1. SnO (space group P213): HSE06 hybrid DFT theoretical direct band gap 2.81 eV [experimental value: SnO (P4/nmm): smallest direct gap 2.5 eV]
2. CsVO3 (space group Pbcm): HSE06 hybrid DFT theoretical direct band gap 4.73 eV
3. Au2BrCl (space group Pmmn, no. 59): HSE06 hybrid DFT theoretical direct band gap 3.31 eV
4. LaPrCl6 (space group P-6, no. 174): r²SCAN+rVV10 (remark: 4f levels left out) theoretical direct band gap 4.55 eV